DFT results

Task: estimate the PET-OMAD-S (machine-learned potential) result for W3PN2 [R32] (remark: doubtful: the cell and its end members may not have kept one structure).
Answer: ΔH_mix relative to WN (P-6m2) and WP (P-6m2) 230.9 meV/atom